Simulation summary

CeNi4B in P6/mmm, #191, neutral vacant Ni site (VNi) (6-fold site), pure-element reservoirs, 36-atom supercell / MACE-MPA-0 (machine-learned potential) / defect formation enthalpy ΔH_f: 1.19 eV
Sn3Ge3Si in Cm, #8, neutral vacant Sn site (VSn) (site 4 of 6), pure-element reservoirs, 42-atom supercell / rev-vdW-DF2 (remark: doubtful: it includes the strain energy of another functional's geometry) / defect formation enthalpy ΔH_f: 0.91 eV
Ag4Al7 in P1, #1, neutral Al antisite on the Ag site (AlAg) (site 3 of 4), 33-atom simulation cell, Al-rich chemical potentials / PET-OMat-S (machine-learned potential) / defect formation enthalpy ΔH_f: 0.21 eV
NaSr3TaO6 in R-3c, #167, neutral vacant Sr site (VSr), pure-element reservoirs, 44-atom supercell / DFT (PBEsol) / defect formation enthalpy ΔH_f: 8.63 eV